Within DD-PBE0 on HSE06 geometries, Sc_i in diamond cubic elemental silicon (space group Fd-3m, cubic) (charge +1, spin 1, about C3v symmetry, nucleus: Si with 4 Si at 2.35 to 2.36 Å, 5.97 Å from the atom with the most spin, mean of 3 alike) (remark: the ground state is unsure; the isotropic part lacks core polarization) is found to have a ²⁹Si Fermi contact term of -9.42 MHz and a ²⁹Si dipolar hyperfine coupling T (A∥ = a_iso + 2T) of -0.18 MHz.

As_Si-O_C in 4H-carborundum (4H polytype, charge +2, spin 1/2, on the hexagonal site of C and the quasi-cubic site of Si, about Cs symmetry, nucleus: Si with 4 C at 1.87 to 1.89 Å, 2.98 Å from the atom with the most spin) was studied in r2SCAN on HSE06 geometries (remark: the isotropic part lacks core polarization), where its ²⁹Si Fermi contact term equals -22.2 MHz and its ²⁹Si dipolar hyperfine coupling T (A∥ = a_iso + 2T) equals -3.27 MHz.

C on N's site next to C on N's site in beta-Si3N4 (space group P63/m) (charge -1, spin 1/2, on the N site with 3 Si at a mean 1.73 Å and the N site with 3 Si at a mean 1.73 Å, about C3h symmetry, nucleus: Si with 4 N at 1.70 to 1.74 Å, 4.3 Å from the atom with the most spin, mean of 3 alike) was studied in r2SCAN on HSE06 geometries (remark: this charge is never the stable one; the isotropic part lacks core polarization), where its ²⁹Si Fermi contact term equals 2.55 MHz and its ²⁹Si dipolar hyperfine coupling T (A∥ = a_iso + 2T) equals 0.17 MHz.

F_O-Sn_Si in alpha-quartz silicon dioxide (charge 0, spin 1/2, about C1 symmetry, nucleus: Si with 4 O at 1.59 to 1.62 Å, 3.31 Å from the atom with the most spin) was studied in r2SCAN on HSE06 geometries (remark: the isotropic part lacks core polarization), where its ²⁹Si Fermi contact term equals -6.24 MHz and its ²⁹Si dipolar hyperfine coupling T (A∥ = a_iso + 2T) equals -1.35 MHz.